At the r²SCAN level, Ir3S8 (space group R-3, no. 148) shows a pressure coefficient of the band gap dE_g/dP of -0.7 meV/GPa, a theoretical volume deformation potential of the band gap aV of 0.08 eV, a theoretical direct band gap deformation potential ∂Eg,dir/∂ln V of 0.44 eV, a normalized volume derivative of the magnetic moment, (V/M)(dM/dV) of 1.50 and a bulk modulus of 124 GPa.
At the r2SCAN+U level, ZrMn2Ba3O9 (space group P63/mmc, no. 194) shows a pressure coefficient of the band gap dE_g/dP of 29.9 meV/GPa, a theoretical volume deformation potential of the band gap aV of -4.32 eV, a theoretical direct band gap deformation potential ∂Eg,dir/∂ln V of -4.32 eV, a normalized volume derivative of the magnetic moment, (V/M)(dM/dV) of 0.43 and a bulk modulus of 144 GPa.